First-principles data

Within r2SCAN on HSE06 geometries, Mn on Ti's site in anatase TiO2 [I41/amd] (charge -2, spin 5/2, about D2d symmetry) is found to have a total spin population on the Mn atoms of 4.41 electrons, a total spin population on the O atoms of 0.27 electrons and a total spin population on the Ti atoms of 0.33 electrons.